| compound | space group | case | functional | remark | result | experiment |
|---|---|---|---|---|---|---|
| Sb1 Te1 V2 | P6̄m2 | - | PET-OMat-S (machine-learned potential) | not the ground state | ΔE_f -0.12 eV atom⁻¹ | - |
| Al1 Hf1 Ni6 | P4/mmm | - | DFT-r2SCAN | doubtful: it includes the strain energy of another functional's geometry | ΔE_f -0.47 eV atom⁻¹ | - |
| Au2 Ba1 Ca1 Si2 | Pmm2 | - | PET-OMAD-S (machine-learned potential) | - | wavenumber of the lowest-lying optical phonon at the Brillouin zone centre (negative if imaginary) 59.51 cm⁻¹ | - |
| Br6 Cs2 Mg1 Pb1 | Pmm2 | - | DFT-PBE | - | direction-averaged hole mass m_h (harmonic mean) 0.472 mₑ | - |
| S1 Se1 Ti1 | - | atomically thin sheet, +2.4% in-plane uniaxial strain perpendicular to the shortest lattice vector, other dimensions fixed | GFN1-xTB (tight binding) | - | E_strain 2.388 meV/atom; σ_2D (uniaxial, tensile positive) 0.996 N/m | - |
| bromine trifluoride | Cmc2₁ | - | DFT (LDA) | doubtful: it relaxed to a cell whose proportions differ from the given one's by over 8% | direction-averaged hole mass m_h (harmonic mean) 1.458 mₑ | - |
| Ir1 Pd2 Si4 Ti1 | Pm | biaxially strained by +2% in the (001) plane | DFT-PBEsol | - | volume per atom 14.3 A^3/atom | - |
| Be2 Cd2 S3 Se1 | Pmm2 | - | DFT (LDA) | doubtful | direction-averaged hole mass m_h (harmonic mean) 0.423 mₑ | - |
| Rb2AgSbCl6 | Fm-3m | +1.2% biaxial strain in the (111) plane | DFT-r2SCAN | - | theoretical minimum direct band gap 2.636 eV | - |
| Fe1 Mn1 Ni5 Pt1 | P4/mmm | - | vdW-DF-cx | doubtful: it includes the strain energy of another functional's geometry | ΔE_f -0.11 eV atom⁻¹ | - |
| Bi1 Cl1 Hg2 | R3m | P = 1.5 GPa | DFT-PBE | - | lattice parameter a 4.901 Å; lattice parameter c 20.22 Å; mass per unit volume 7.645 g/cc; mean NN distance 2.865 Å; maximum distance from Cl to its first-shell neighbors 3.018 Å; volume change -8.077 % | - |
| SrLaGaO4 | I4mm | - | WC | - | volume per atom 13.3 A^3/atom | - |
| Ge1 Mo2 Si5 Ta1 | Cm | - | MACE-MPA-0 (machine-learned potential) | without LO-TO splitting | highest-frequency Γ mode without LO–TO splitting 381 cm⁻¹ | - |
| B2 CoAl | Pm-3m | at 5 GPa | revPBE | - | theoretical E_gap 0.00 eV | CoAl (Pm-3m) at ambient pressure: band gap = 0 eV (metallic, no gap) |
| In1 K1 O6 Sn2 | P4/mmm | - | PBE+D3(BJ) | - | wavenumber of the lowest-lying optical phonon at the Brillouin zone centre (negative if imaginary) -170.4 cm⁻¹ | - |
| bismuth monotelluride | Fm3̄m | - | TPSS | - | theoretical E_gap 0.00 eV | - |
| Nb1 Ru3 Si3 Zr2 | Amm2 | uniaxial strain ε = -2% along [010] | DFT-PBEsol | - | N(E) within ~0.2 eV of E_F 0.592 states/eV per atom; E_strain 4.731 meV/atom; uniaxial normal stress (compression negative) -5.083 GPa | - |
| Cl4 Mg1 Zn1 | C2/m | biaxially strained by +3.6% in the (100) plane | HSE06@PBE | - | theoretical E_gap 5.39 eV | - |
| Co1 Ge2 Mn2 Pd1 | P6̄m2 | - | MACE-MPA-0 (machine-learned potential) | - | VRH shear modulus G 44.02 GPa; isotropic Young's modulus in the Voigt–Reuss–Hill (VRH) scheme 118.8 GPa; elastic stiffness coefficient c11 243.3 GPa; elastic stiffness coefficient c12 148.5 GPa; elastic stiffness coefficient c13 66.31 GPa; elastic stiffness coefficient c33 176.7 GPa | - |
| Ag1 P2 Se6 V1 | C2 | - | DFT (LDA) | - | N(E) within ~0.2 eV of E_F 0.495 states/eV per atom; spin polarization near the Fermi level 99.93 %; largest single-site spin moment (m_max) 1.765 μ_B | - |
| magnesium tin nitride | P4̄m2 | - | DFT-PBE | without LO-TO splitting | highest-frequency Γ mode without LO–TO splitting 575 cm⁻¹ | - |
| In2 S1 Se1 | Pm | biaxially strained by +1.2% in the (001) plane | PBE+D3(BJ) | doubtful: the gap is so narrow that the bands may be inverted | direction-averaged hole mass m_h (harmonic mean) 0.107 mₑ | - |
| C1b MnPtSn | - | biaxially strained by -2% in the (111) plane | DFT-PBEsol | - | net magnetization 1.15 Bohr magnetons per atom | unstrained MnPtSn (C1b, F-43m): saturation moment per atom = 1.17 μB |
| rock salt vanadium monocarbide | - | biaxially strained by +2% in the (001) plane | DFT-r2SCAN | - | mass per unit volume 5.679 g/cc; mean NN distance 2.056 Å; shortest C nearest-neighbour distance 2.056 Å; maximum distance from C to its first-shell neighbors 2.116 Å; out-of-plane strain ε_⊥ for the (001) orientation -0.862 % | unstrained VC (Fm-3m): density = 5.77 g/cm³ (specific gravity) |
| In1 S2 Sb1 Te1 | Imm2 | - | DFT-PBE | - | lattice parameter a 7.809 Å; b 9.077 Å; lattice parameter c 9.728 Å; mass per unit volume 4.126 g/cc; mean NN distance 2.589 Å | - |
| α-boric oxide | P3₁21 | - | DFT-PBEsol | without LO-TO splitting | highest-frequency Γ mode without LO–TO splitting 1452 cm⁻¹ | - |
| CsCl-type ruthenium aluminide | - | P = 7.5 GPa | RPBE | - | N(E) within ~0.2 eV of E_F 0.786 states/eV per atom; mean Fermi speed 5.588 10⁵ m/s | - |
| MoSeS | C2/m | -1% biaxial strain in the (100) plane | PBE+D3(BJ) | - | maximum distance from Mo to its first-shell neighbors 2.526 Å; out-of-plane strain ε_⊥ for the (100) orientation 0.394 % | - |
| Co3 Ni2 Pd3 | Pmm2 | - | PET-OMat-S (machine-learned potential) | - | ΔE_f 0.05 eV atom⁻¹ | - |
| C3 Ge2 Sn1 | Cm | - | GLLB-SC | - | direction-averaged hole mass m_h (harmonic mean) 0.336 mₑ | - |
| tetragonal rutile vanadium dioxide | - | ε_biax = +2.25% in the (110) plane, all other strains zero | DFT-PBEsol | - | N(E) within ~0.2 eV of E_F 0.547 states/eV per atom; spin polarization near the Fermi level 95.45 %; largest single-site spin moment (m_max) 1.072 μ_B; E_strain 17.96 meV/atom; mean biaxial stress (tension positive) 13.02 GPa | - |
| Au1 Cu3 O8 | Amm2 | P = 4 GPa | PBE+D3(BJ) | - | theoretical E_gap 0.00 eV | - |